First-principles data

Compound  Symmetry  Case  Theory  Result
Ba4Pd3Au  Pmm2  -  DFT-r2SCAN  intensity reflection coefficient at 450 nm 42 %; intensity reflection coefficient at 550 nm 42 %; intensity reflection coefficient at 633 nm 42 %; intensity reflection coefficient at 650 nm 42 %
monoclinic Sn3InPd  C2/m  -  DFT-r2SCAN  atomic volume 24.6 Å³ per atom
rhombohedral MgSc2O  R3m  -  DFT-r2SCAN  DOS(E_F) 0.49 per eV per atom
monoclinic GdNO5H2  P2_1  -  r2SCAN+rVV10  electric field gradient V_zz at Gd 8.76 ×10²¹ V/m²; quadrupole asymmetry parameter for gadolinium 0.98; Gd quadrupolar coupling magnitude 269 MHz; highest pure quadrupole resonance frequency of gadolinium 155 MHz; electric field gradient V_zz at N -0.82 ×10²¹ V/m²; quadrupole asymmetry parameter for nitrogen 0.89
tetragonal AuRbO  I4/mmm  -  r2SCAN shifted to the HSE06 gap  ordinary-ray index of refraction at a wavelength of 589 nm 2.12; n_c(589 nm) 1.91
rhombohedral NiCa2Ge  R3m  -  r2SCAN+rVV10  Im ε_inter at ħω = 3 eV 4.5; Im ε_inter at ħω = 5 eV 4.3
monoclinic Ti2Fe4BaO11  C2/c  -  r2SCAN+U  formation energy relative to the convex hull 34 meV per atom; mass per unit volume 5.25 g/cm^3
orthorhombic GaBaON  Pca2_1  -  DFT-r2SCAN  non-SOC r2SCAN band gap 2.25 eV
orthorhombic IrRhCr2  Pmm2  -  DFT-r2SCAN  mean Bader charge on chromium atoms 0.90 e; mean Bader charge on rhodium atoms -0.73 e; mean Bader charge on iridium atoms -1.06 e
orthorhombic Fr2S3  Cmc2_1  -  DFT-HSE06  calculated smallest valence-to-conduction band separation at the same k-point 2.45 eV; calculated E_g (with SOC) 2.35 eV; calculated smallest same-k valence-to-conduction gap with SOC 2.45 eV
orthorhombic Ti2SrO5  Cmcm  -  DFT-r2SCAN  c-axis hole mass m_h,c 0.46 m₀; hole effective mass along [100] 2.6 m₀
tetragonal CuRb2Br7  I4/mmm  -  r2SCAN+rVV10  formation energy relative to the convex hull 45 meV per atom; E_coh 2.54 eV per atom; mass per unit volume 4.03 g/cm^3
rhombohedral Cu4BaSb2  R-3m  121Sb Mössbauer effect  DFT-r2SCAN  isomeric shift of Sb referred to InSb 1.47 mm/s; antimony nuclear quadrupole coupling e²Qq 0.74 mm/s; electric field gradient V_zz at Sb -1.68 ×10²¹ V/m²; quadrupole asymmetry parameter for antimony 0.00
orthorhombic Zn3AuSc  Imm2  -  DFT-r2SCAN  electric field gradient V_zz at Sc -2.90 ×10²¹ V/m²; quadrupole asymmetry parameter for scandium 0.45; Sc quadrupolar coupling magnitude 15.4 MHz; highest pure quadrupole resonance frequency of scandium 3.24 MHz
tetragonal LiRbTeO4  I-4  -  DFT-r2SCAN  atomic volume 18.5 Å³ per atom
KBeInF6  P21/m  -  DFT-HSE06  calculated smallest valence-to-conduction band separation at the same k-point 7.53 eV; calculated E_g (with SOC) 7.42 eV
tetragonal ordered Mg0.8Zn0.2Ag  P4/mmm  -  DFT-r2SCAN  compression modulus 76 GPa
hexagonal Nb2SrO6  P6_3/mcm  -  DFT-r2SCAN  m*_DOS (electrons) 5.9 m₀; effective density of states in the conduction band at room temperature 3.6e+20 cm^-3; energy offset of the second conduction band from the first 0.00 eV; m_h* 3.1 m₀; m_dh* 5.5 m₀; effective density of states at the valence band edge at room temperature 3.2e+20 cm^-3
Mo2RhPt  Pmm2  -  DFT-r2SCAN  shear elastic modulus 161 GPa; Young modulus 408 GPa; Poisson ratio 0.27; mass per unit volume 13.8 g/cm^3; bulk modulus B 294 GPa; universal anisotropic index 0.11
tetragonal PaNa2Cl6  P4_2/mnm  -  r2SCAN+rVV10  electric field gradient V_zz at Na 0.098 ×10²¹ V/m²; quadrupole asymmetry parameter for sodium 0.25; Na quadrupolar coupling magnitude 0.246 MHz; highest pure quadrupole resonance frequency of sodium 0.124 MHz
hexagonal CoFe3Mo2  P6_3/mmc  -  DFT-r2SCAN  shortest Fe–Fe bond length 2.36 angstrom; shortest Fe–Co bond length 2.39 angstrom; shortest Mo–Fe bond length 2.75 angstrom
tetragonal ZnRh2Zr  P4/mmm  -  DFT-r2SCAN  N_4d(E_F) of Zr in states/(eV·Zr atom) 0.22; N_4d(E_F) of Rh in states/(eV·Rh atom) 0.079; N_3d(E_F) of Zn in states/(eV·Zn atom) 0.005
triclinic CoFr3F6  P-1  -  r2SCAN+U  formation enthalpy -2.67 eV per atom
Li2TlInTe4  I-4  -  r2SCAN+rVV10  mean Bader charge on lithium atoms 0.87 e; mean Bader charge on thallium atoms 0.49 e; mean Bader charge on indium atoms 0.85 e; mean Bader charge on tellurium atoms -0.77 e
cubic Ni6Sc3Ge2  Im-3m  -  DFT-r2SCAN  electric field gradient V_zz at Sc 0.55 ×10²¹ V/m²; quadrupole asymmetry parameter for scandium 0.00; Sc quadrupolar coupling magnitude 2.90 MHz; highest pure quadrupole resonance frequency of scandium 0.621 MHz; electric field gradient V_zz at Ni 2.69 ×10²¹ V/m²; quadrupole asymmetry parameter for nickel 0.34
trigonal Al2MoTi3  P-3m1  -  DFT-r2SCAN  elastic modulus c11 266 GPa; elastic modulus c12 109 GPa; elastic modulus c13 71.2 GPa; elastic modulus c33 283 GPa; elastic modulus c44 70.9 GPa; elastic modulus c14 28.7 GPa
tetragonal Ru4SrB4  P4_2/n  -  DFT-r2SCAN  plasma frequency 2.25 eV; Fermi velocity v_F (rms) 1.78 ×10⁵ m/s; ρλ 19.3 ×10⁻¹⁶ Ω m²; minimum unscreened plasma frequency 2.07 eV; maximum plasma energy ħω_p 2.56 eV; ρλ along the most favorable axis 16.1 ×10⁻¹⁶ Ω m²
TaFe2Pd8  C2/m  -  DFT-r2SCAN  net magnetization 0.69 μB per atom
monoclinic NpPb2Ag2O6  C2/m  -  DFT-r2SCAN  m*_DOS (electrons) 2.3 m₀; effective density of states in the conduction band at room temperature 9e+19 cm^-3; ΔE to next CB (same spin) 0.04 eV; separation between the spin-up and spin-down conduction band minima 0.16 eV; m_dh* 17 m₀; effective density of states at the valence band edge at room temperature 1.8e+21 cm^-3
tetragonal InPt2Ti2Sb  I-42d  -  DFT-r2SCAN  atomic volume 19.8 Å³ per atom
triclinic C10H9NO5S  P-1  -  r2SCAN+rVV10  atomic volume 10.0 Å³ per atom
Cs3RbTe2  P-4m2  -  r2SCAN+rVV10  atomic volume 56.3 Å³ per atom